Computed values

formula, space group, system, theory, result
S2 Sc4 Tl1, "Cmcm, no. 63", -, r2SCAN+rVV10, magnetization M 0.0 Bohr magnetons per atom
Ti3B2, P4/mbm, (211) surface, r2SCAN, surface energy per unit area 2.6 J m⁻²